In3Zr5Mg [P63/mcm, hexagonal], (0001) surface plane | r2SCAN | work function: 3.42 eV
SnMgBi2O6 [R3, rhombohedral], gap: HSE06, wavelength: 589, thickness: 500 | r2SCAN with independent particles and HSE06's gap, at long wavelengths | long-wave refractive index by independent particles: 2.205 | long-wave birefringence by independent particles: 0.038
ErAgO2 [R-3m] | HSE06 (remark: 4f moments left out) | net moment: 0.00 μB/atom
La2S3 [Pnma] | G0W0 with spin-orbit coupling | calculated band gap: 2.07 eV; vs observed: La2S3 (phase not stated): band gap 2.91 eV